First-principles data

## CdZnS2 in #115
r2SCAN+rVV10 results
ρ_calc: 4.56 g/cm3
ΔE vs. competing phases: 18 meV per atom
cohesive energy: 3.15 eV/atom

## MgGa2Te2S2 in #164
r2SCAN+rVV10 results
ΔHf: -0.88 eV/atom